Calculated properties

crystal & space group & system & theory & remark & result \\
\hline
vapor-phase ligand metathesis of SnHCl with SiH$_4$ giving SnH$_2$ and SiH$_3$Cl & - & - & CCSD(T)//ωB97X-D3(BJ) & not checked against measurements; its basis overbinds saddles with such heavy atoms, so the barrier is probably too low & enthalpy of the singlet transition state relative to the separated reactants at 298 K 69.0 kJ/mol \\
iridium monosilicide & Pnma, No. 62 & He diffusing interstitially, on the way He takes a site of Si and pushes that atom out, at the highest saddle for diffusion in three dimensions, He next to 2 Si and 4 Ir, host Si displaced off the lattice sites & r2SCAN meta-GGA & rough, from a coarse k-mesh & relaxation volume ΔV$_{rel}$ 9.7 Å3 \\
SiH$_2$I$_2$* → SiHI$_2$* + H* on a CoSi(100) slab (Co/Si-terminated) with a preadsorbed EtCp coverage of 1.9 nm⁻² & - & 1.56 nm² cell & optB88-vdW//rev-vdW-DF2 & the same calculation in rev-vdW-DF2 missed its lab check on clean surfaces' barriers; it may split as it lands & energy barrier for the surface reaction from the adsorbed initial state 0.24 eV \\
2×1-reconstructed (100) face of silicon with one hydrogen atom chemisorbed on every dimer atom & - & band of the rock of CH3 bonded to C (mixed with the bend of CH bonded to two C and Hf; the higher in wavenumber of 2 such; 2 modes per cell) at the reacting site after the step Si-H* + Hf(MeCp)2Me(OMe) → Si-Hf(MeCp)2(OMe)* + CH4, 1.2 nm² cell & GGA-PBEsol & not checked against measurements; the product may have lower forms & infrared band strength per cell for out-of-plane polarisation 6.6 km/mol \\
Re(0001) (clean surface) & - & ordered monolayer of the carboxylic acid C5H10O2 (R-COOH → RCOO* + ½ H2, R = butyl), 3.81 molecules per nm², 1 per cell & r2SCAN+rVV10 on rev-vdW-DF2 geometries & not checked against measurements & per-molecule reaction energy ΔE$_r$ (from the uncoated surface and gaseous reactant, ΔE$_r$ < 0 favorable) -1.91 eV; Φ$_{bare}$ 5.18 eV \\
Si–H bond of SiH$_2$(CH$_3$)–H, a cluster model of hydrogen-rich SiC or SiCO, cleaved by HF$_2$⁻ in water & - & 3 further explicit waters, etchant at 1 mol/L, associative path & ωB97M-V/SMD//B3LYP-D4 & this method missed its lab check & ΔG of the reactant complex vs. separated reactants (25 °C) 28.0 kJ/mol; Gibbs energy of activation Δ‡G for TS1 measured from the isolated reactants (formation of the Si-F bond, 25 °C) 80.1 kJ/mol; Gibbs free energy of the intermediate (adduct) relative to the separated reactants at 25 °C 74.8 kJ/mol; Gibbs free energy of the product complex relative to the separated reactants at 25 °C -58.0 kJ/mol \\
third transition state in the aqueous oxidation of the Si-Si bond of Si(SiH3)F2-SiH3 (a cluster model of silicon) by H2O2 & - & 1 further explicit water, etchant at 1 mol/L, multistep oxidation; at this point: Si-O forms, Si-Si breaks, O-O breaks and H transfer & B3LYP-D4/C-PCM & a structure keeps a stray imaginary mode & silicon–silicon separation along the bond to the leaving group 2.399 angstrom; absolute value of the imaginary frequency 242 1/cm \\
RuTi & Pm-3m & Sb migration by the vacancy mechanism, on Ti's site, paired with a vacancy of Ti & r2SCAN meta-GGA & - & q$_{Bader}$(Sb) at the transition state 0.41 e; Sb magnetic moment at the saddle point 0 Bohr magnetons; V$_{rel}$ (saddle point) 4.8 Å3; nearest antimony-ruthenium distance at the transition state 2.42 angstrom \\
alpha-Al2O3 & R-3c & interstitial Fe, in its lowest form at each charge & DD-r2SCAN & the supercell may bias an open shell's anisotropy; not checked against measurements & gradient of formation energy against tensile biaxial strain, (001) plane, charge +1, p-type limit (E$_F$ at VBM) -135 meV/%; strain sensitivity of the charged-state formation energy at the VBM, q = +1, uniaxial tensile stress along [100], signed per unit tensile strain -48 meV/% \\
the aqueous cleavage of the Sn-O bond of Sn(OH)3-OSn(OH)3 (a cluster model of SnO2) by OH⁻ & - & 4 further explicit waters, etchant at 1 mol/L, hydrolysis & r2SCAN-D4/SMD//B3LYP-D4 & this method missed its lab check; the metal has fewer neighbors than in many solids, so may react far more easily than its film; the metal may hold too few waters; ωB97M-V's barriers on metals are below measured ones; forms with a further bridge, which can be much lower, were left out & largest free energy barrier at 25 °C measured from the reactants or any preceding minimum 46.8 kJ/mol; base-10 logarithm of the per-bond Eyring rate in s⁻¹ at 25 °C and an etchant concentration of 1 mol L⁻¹ 4.6 \\
Cl interstitial in amorphous In-Zn-O (In:Zn = 2:1) & - & at a site where it rests at charge -1 as a chloride ion, with Cl bonded to Zn at 2.23 Å, In at 2.79 Å, Fermi level at the conduction band minimum, against ½Cl2 & HISS & a learned potential made the glass; not checked against measurements; one site in one model & charged-state formation energy (q = -1) -1.21 eV \\
one S atom interacting with a free-standing 1H-WSe$_2$ monolayer containing one V_Se on its top face & - & - & transition-state theory on RPBE-D3(0) on r2SCAN+rVV10 geometries & not checked against measurements; bonds of the sheet break open; the atom probably desorbs more easily than it passes; rough, by a factor of ten or more; no tunnelling & log10 k$_{pen}$ (s⁻¹), from where it lands from above, 25 °C -100.1; log10 k$_{pen}$ (s⁻¹), from where it lands from above, 400 °C -37.1 \\